A surface Hf atom (bonded to 6 O, and to O of the adsorbate; 1.8 Å below the adsorbate-free surface's top heavy atom; one of 2 alike) beside reacted CF3COOH (split into C2F3O2 (on Hf) and H (on O)) on OH-terminated m-HfO2(-111) (terminal OH: 2.3 nm⁻², bridging OH: 2.3 nm⁻²) (at a coverage of 0.76/nm²) was studied in HSE06 ΔSCF on r2SCAN+rVV10 geometries (remark: its lab check passed, but had no case like this; its calibration, in a metal, may not carry over; other products may be lower; less sure for a transition metal in a compound), where its core-level Hf 4f7/2 binding energy (from the vacuum level of the adsorbate-free surface, calibrated to one measured line) equals 21.48 eV.

EtOH adsorbed on Si(100)-(2×1), with one Cl on each dimer atom (coverage 0.85 per nm², intact) was studied in rev-vdW-DF2//r2SCAN+rVV10 (remark: not checked against measurements), where its adsorption energy (negative if bound) equals -0.20 eV.

Si substituting for Ge at an extrinsic stacking fault (ESF) on (111) in Ge (space group Fd-3m, cubic) (q = 0) was studied in r2SCAN (VASP) (remark: not checked against measurements), where its segregation energy (on the site nearest the fault plane, negative if bound) equals -0.009 eV.

Within HISS + one-dimensional multiphonon theory with HSE06 coupling, the hafnium-vacancy pair (Hf_In–v_O) in InGaZnO4 (indium gallium zinc oxide) (space group P2/m, monoclinic) (ordered cations, In site: 6 O, ⟨d⟩ = 2.19 Å, O site: 1 Ga + 3 In, ⟨d⟩ = 2.15 Å, M = 1 μB (q = +2) and 0 μB (q = +1), metastable state for q = +1) (remark: one charge is never the lowest (negative U); the pair isn't bound at some charges; near or past the s-wave limit, so it only shows fast capture; such values missed their lab check badly, and real capture can be far faster) is found to have a direct multiphonon capture cross-section at 300 K (electron capture at charge +2) of 7.1e-12 cm².

Within HSE06 ΔSCF on r2SCAN+rVV10 geometries, an O atom (in CH3O3S, which has no bond to the surface; bonded to S; accepting an H bond from O; one of 2 alike) of reacted MeSO3H (split into CH3O3S (with no bond to the surface) and H (on O)) on hydroxylated α-Al2O3(0001) (15.3 bridging OH/nm²) (at a coverage of 0.73/nm²) (remark: not checked against measurements; other products may be lower) is found to have a core-level O 1s binding-energy shift (relative to O bonded to S in gaseous MeSO3H) of -2.64 eV.

lithium- and silicon-codoped wurtzite GaN, with 12.5% and 25% of cation sites occupied, respectively (zero external stress, random alloy modelled by one Ga30Si12Li6N48 SQS, no domain walls) was studied in DFT-LDA (remark: not checked against measurements), where its elastic constant C11 equals 338 GPa, its elastic constant C12 equals 122 GPa, its elastic constant C13 equals 93 GPa, its elastic constant C33 equals 375 GPa and its elastic constant C44 equals 94 GPa.

the gas-phase reaction Sn(OiPr)4 → SnH(OiPr)3 + Me2CO was studied in transition-state theory on ωB97M-V//PBE0-D3(BJ) (remark: not checked against measurements), where its log10 of the high-pressure rate constant in s⁻¹ (200 °C) equals -6.2, its log10 of the high-pressure rate constant in s⁻¹ (300 °C) equals -2.5 and its log10 of the high-pressure rate constant in s⁻¹ (400 °C) equals 0.0.

an isolated slab with 2 metal-atom layers built from bulk ferroelectric Pca21 Hf0.5Zr0.5O2 in the (001) orientation (bulk P_s along c, interleaved Hf and Zr atomic layers, nothing adsorbed, faces named from the direction of P_s as cut) was studied in HSE06 on r2SCAN+rVV10 geometries (remark: not checked against measurements; the film left that phase as it relaxed, and what it became depends on the search; the k-mesh can miss a band edge), where its ionisation energy (polarization's positive face) equals 8.23 eV, its ionisation energy (polarization's negative face) equals 8.23 eV, its electron affinity (polarization's positive face) equals 2.53 eV, its electron affinity (polarization's negative face) equals 2.52 eV and its calculated band gap (counting any surface states) equals 5.7 eV.

Within DFT (PBEsol), Si on W's site at the 1/2⟨111⟩ 71° mixed dislocation in W (space group Im-3m) (Burgers vector 1/2⟨111⟩, line along ⟨111⟩, glide plane (110), one defect per 8.2 Å of line) is found to have a distance from Si to its nearest atom (in the bulk) of 2.73 Å and a Löwdin charge of Si (in the bulk) of -0.27 e.

the gas-phase dissociative electron attachment e⁻ + Mo(allyl) → Mo + allyl⁻ was studied in r2SCAN-D4//ωB97X-D3(BJ) (remark: not checked against measurements), where its thermochemical threshold energy at 0 K equals 1.24 eV.

Within transition-state theory on optB88-vdW//r2SCAN+rVV10, the reaction O-H* + Ru(EtCp)2 → O-Ru(EtCp)* + EtCpH (Ru(EtCp)2 = bis(ethylcyclopentadienyl)ruthenium) at a full inhibitor layer of acetic acid (bound by AcOH + OH* → C2H3O2* + H2O; 0.7 per nm²) on SiOCH model surface of methylated a-SiO2 (2.8 Si-CH3/nm², 1.4 OH/nm²) (10 Pa gas pressure, 1.45 nm² cell) (remark: not checked against measurements; one patch of a glass that a learned potential made; the slab may have a lower form; with estimated vibrations) is found to have a Arrhenius activation energy of the reaction from the adsorbed state (250 °C) of 2.10 eV, a log10 of the rate constant of the reaction from the adsorbed state in s⁻¹ (250 °C) of -7.0, a log10 of the reverse rate constant in s⁻¹ (250 °C) of 7.3, a Arrhenius activation energy of desorption of the gaseous product (250 °C) of 1.52 eV, a log10 of the rate constant of desorption of the gaseous product in s⁻¹ (250 °C) of 4.6 and a log10 of the reaction probability per collision (250 °C) of -19.9.

Within optB88-vdW//rev-vdW-DF2, the conversion of adsorbed CH3OH and adsorbed chlorine into adsorbed CH3O and adsorbed HCl on Ru(0001) (remark: the same calculation in rev-vdW-DF2 missed its lab check; only an estimate, as no saddle converged) is found to have an activation barrier from the separately adsorbed reactants of 1.39 eV.

the conversion of adsorbed CH3NC and adsorbed oxygen into adsorbed CH2NC and adsorbed OH on Mo(111) was studied in r2SCAN+rVV10//rev-vdW-DF2 (remark: not checked against measurements), where its reaction energy (each species adsorbed separately) equals 0.49 eV.

The reaction Mo(cht)(CO)3 → Mo(cht)(CO)2* + CO (Mo(cht)(CO)3 = tricarbonyl(cycloheptatriene)molybdenum) on AlN(0001), with NH2 on three in four of the top Al atoms and NH3 on the rest (1.00 nm² cell) was studied in r2SCAN+rVV10 (remark: the polar slab has an unscreened field), where its Mo-N distance at the transition state (a bond that the reaction forms) equals 3.01 Å, its Mo-C distance at the transition state (a bond that the reaction breaks) equals 2.76 Å, its lower bound on the transition state's imaginary frequency equals 97 cm-1 and its zero-point correction to the transition-state energy (relative to the separated reactants) equals -0.03 eV.

A Zn atom (with a share of the trapped electrons; neighbours O at 1.91, 1.92, 1.97 and 2.17 Å; nearest metal Zn at 2.74 Å; 2.82 Å from the defect) at an O vacancy (charge 0; the missing O was bonded to 4 Zn; nearest metals Zn at 1.5 Å, Zn at 1.8 Å, Zn at 1.9 Å, Zn at 2.8 Å and Zn at 3.3 Å) in a-InGaZnO (In:Ga:Zn = 1:1:4) was studied in HSE06 on r2SCAN geometries (remark: such values missed their lab check; a learned potential made the glass), where its quadrupole coupling C_Q of ⁶⁷Zn equals 31.8 MHz and its field-gradient asymmetry η equals 0.76.

a (Si2Ga)≡N• dangling bond near the Si3N4/polar GaN interfaces (1.3 Å into the amorphous Si3N4 from interface 1, the Ga face, (0001), of GaN against Si3N4, total charge +1, reaction: N-H + H on an anion → bare N + H2) was studied in r2SCAN meta-GGA (remark: one path at one site in one model; a lower spin state wasn't relaxed; not checked against measurements), where its reaction energy (final less initial state) equals 4.36 eV.